Task: estimate the DFT-PBE result for the (11-20) surface of InAl2Sb3 (P3m1) (8.8 Å film) (remark: doubtful: it includes the strain energy of another functional's geometry).
Answer: E_surf 0.42 J/m²

Q: What does DFT-PBE give for an In3PAsSb(1 0 0) slab (#44) (film 10.9 angstroms in thickness) (remark: doubtful: it includes the strain energy of another functional's geometry)?
A: The E_surf is 0.42 J/m².

Q: What does PET-OMat-S (machine-learned potential) give for a Ga2AsBi(11-20) slab (#156) (film 6.5 angstroms in thickness)?
A: The E_surf is 0.29 J/m².

Task: estimate the SevenNet-0 (machine-learned potential) result for a cobalt(1 1 0) slab (#225) (film 3.7 angstroms in thickness).
Answer: E_surf 2.58 J/m²
In experiments on Co (Fm-3m), the mean surface energy is 2.282 J/m² (high temperature, near melting point).

Q: What does PET-OMat-S (machine-learned potential) give for a Mn2CdSi(1 1 0) slab (#123) (film 3.9 angstroms in thickness)?
A: The E_surf is 1.10 J/m².

Task: estimate the SevenNet-0 (machine-learned potential) result for the (1 1 0) face of orthorhombic tridymite (silica) (#20) (film 4.4 angstroms in thickness).
Answer: E_surf 0.54 J/m²
When SiO2 (phase not stated) is measured, the mean surface energy is 0.287 J/m².

Task: estimate the PBEsol+D3(BJ) result for the (11-20) surface of InGaAsSb (R3m) (4.4 Å film) (remark: doubtful: it includes the strain energy of another functional's geometry).
Answer: E_surf 0.65 J/m²

Task: estimate the DFT-PBEsol result for a CoCuTe4(0 0 1) slab (#14) (film 12.7 angstroms in thickness).
Answer: E_surf 0.53 J/m²